{"compound": "B₂Ir₃", "space_group": "Fdd2, no. 43", "system": "neutral interstitial N, in the boron-rich limit, using a cell of 30 atoms", "method": "HSE06", "remark": "doubtful: it includes the strain energy of another functional's geometry", "defect formation energy [eV]": 3.03}